DFT results

Task: estimate the AMSET without the carriers' screening of phonons (r²SCAN's bands fitted to HSE06's, with spin-orbit coupling) result for BaIn2Te4 [Cccm].
Answer: μe (AMSET, 600 K) 43 cm²/(V s), n-type PF_max at 600 K calculated with AMSET 6.0 μW/(cm K²), thermoelectric power from AMSET for 10¹⁹ electrons/cm³ at 600 K -250 uV/K, ZT at optimal n-type doping (T = 600 K, assumed κL) 0.25, electron drift mobility along the second-best axis at T = 600 K from AMSET 42 cm²/(V s) and Fröhlich scattering rate for electrons in the pristine material at 600 K 128.9 per ps

Task: estimate the AMSET without the carriers' screening of phonons (r²SCAN's bands fitted to HSE06's, with spin-orbit coupling) result for ordered Hg0.25Cd0.75Se [No. 215].
Answer: μe (AMSET, 600 K) 191 cm²/(V s), n-type PF_max at 600 K calculated with AMSET 3.2 μW/(cm K²), thermoelectric power from AMSET for 10¹⁹ electrons/cm³ at 600 K -117 uV/K, ZT at optimal n-type doping (T = 600 K, assumed κL) 0.16, electron drift mobility along the second-best axis at T = 600 K from AMSET 191 cm²/(V s) and Fröhlich scattering rate for electrons in the pristine material at 600 K 87.3 per ps

Q: What does AMSET without the carriers' screening of phonons (r²SCAN's bands fitted to HSE06's, with spin-orbit coupling) give for Ag2MgGeSe4 [I-4]?
A: The μe (AMSET, 600 K) is 134 cm²/(V s), the n-type PF_max at 600 K calculated with AMSET is 4.7 μW/(cm K²), the thermoelectric power from AMSET for 10¹⁹ electrons/cm³ at 600 K is -171 uV/K, the ZT at optimal n-type doping (T = 600 K, assumed κL) is 0.24, the electron drift mobility along the second-best axis at T = 600 K from AMSET is 128 cm²/(V s) and the Fröhlich scattering rate for electrons in the pristine material at 600 K is 64.7 per ps.

Q: What does AMSET without the carriers' screening of phonons (r²SCAN's bands fitted to HSE06's, with spin-orbit coupling) give for ZnSc2Se4 [Fd-3m]?
A: The μe (AMSET, 600 K) is 51 cm²/(V s), the n-type PF_max at 600 K calculated with AMSET is 4.0 μW/(cm K²), the thermoelectric power from AMSET for 10¹⁹ electrons/cm³ at 600 K is -216 uV/K, the ZT at optimal n-type doping (T = 600 K, assumed κL) is 0.19, the electron drift mobility along the second-best axis at T = 600 K from AMSET is 51 cm²/(V s) and the Fröhlich scattering rate for electrons in the pristine material at 600 K is 119.3 per ps.